Calculated properties

## Li₁₂B₂P₃O₄(PO₄)₃ [P2₁]
r2SCAN with independent particles and HSE06's gap results
spread of the absorption onset energy E_onset between polarisations: 1.51 eV
ε_∞ (IPA): 3.39
photovoltaic efficiency limit for an absorber thickness of 500 nm: 7.4 %
absorption coefficient at 589 nm: 0.00 per μm

## TlCuO [P2₁/m]
Boltzmann equation in r2SCAN+U+rVV10 results
relative contribution of phonon coherences to the lattice thermal conductivity at 300 K (BTE, r2SCAN+U): 28.89 %
lattice thermal conductivity along the least conductive direction at 300 K (BTE, r2SCAN+U): 0.51 W/(m·K)
lattice thermal conductivity anisotropy κ_max/κ_min at 300 K (r2SCAN+U, BTE): 1.84
mean fractional linewidth ⟨Γ/ω⟩ at T = 300 K from the r2SCAN+U phonon Boltzmann equation: 6.36 %
Tr(κ_ph)/3 at 300 K from the phonon Boltzmann equation at the r2SCAN+U level: 0.75 W/(m·K)